Compound	Case	Functional	Remark	Result
pristine Cu(111)	reaction TiI4 → TiI3* + I* at a full inhibitor layer of aniline (bound by aniline → C6H6N* + ½ H2; 5.4 per nm²), 1.48 nm² cell, gas at 10 Pa	transition-state theory on rev-vdW-DF2//r²SCAN+rVV10	not checked against measurements; from a constrained structure, not a true saddle; its electronic state is in doubt; with estimated vibrations	Arrhenius activation energy of the reaction from the adsorbed state (400 °C) 4.20 eV; log10 of the rate constant of the reaction from the adsorbed state in s⁻¹ (400 °C) -18.3; log10 of the reaction probability per collision (400 °C) -33.4
amorphous WO3 with 4.1 OH per nm² (a model of tungsten's native oxide), carrying the product of O-H* + Ru(dmbd)(CO)3 → O-Ru(CO)3(dmbd·H)*	H2 adsorbed, 1.46 nm² cell, gas at 10 Pa	transition-state theory on r²SCAN+rVV10	not checked against measurements; one patch of a glass that a learned potential made	log10 of the equilibrium fractional coverage by the intact molecule, ignoring reactions (250 °C) -7.8
amorphous SiO2 with 4.1 OH per nm²	reaction O-H* + Cu(hfac)2 → O-Cu(hfac)* + Hhfac (Cu(hfac)2 = bis(hexafluoroacetylacetonato)copper) at a full inhibitor layer of (dimethylamino)trimethylsilane (bound by SiMe3(NMe2) + H* → SiC3H9* + C2H7N; 2.8 per nm²), less one molecule per cell,, 1.45 nm² cell, gas at 10 Pa	transition-state theory on optB88-vdW//r²SCAN+rVV10	not checked against measurements; an unconfirmed saddle; one patch of a glass that a learned potential made; the slab has a lower form; with estimated vibrations	log10 of the net rate per site in s⁻¹, ignoring competing reactions (150 °C) -3.6; log10 of the net rate per site in s⁻¹, ignoring competing reactions (250 °C) -2.6; log10 of the net rate per site in s⁻¹, ignoring competing reactions (350 °C) -2.4
clean TiN (100) facet	reaction Mo(CO)6 → Mo(CO)5* + CO* at a full inhibitor layer of octylphosphonic acid (bound by OctPO3H2 → PC8H18O3* + ½ H2; 5.0 per nm²), 1.78 nm² cell	rev-vdW-DF2//r²SCAN+rVV10	not checked against measurements; a surface atom is drawn up, over an unknown barrier; from a constrained structure, not a true saddle	transition-state energy (relative to the separated reactants) 5.85 eV; shift of the transition-state energy by the inhibitor (inhibited less uninhibited surface, each at its best site) 6.42 eV